First-principles data

With HSE06, we obtain for Ti2InC MAX phase a DOS within ~0.2 eV of EF of 0.220 states/eV per atom.

Calculations on NiZnSi in Imma (on the lattice of NiZnGa) with PBEsol yield a DOS within ~0.2 eV of EF of 0.539 states/eV per atom and a highest spin magnetic moment among all atomic sites of 0.000 μB.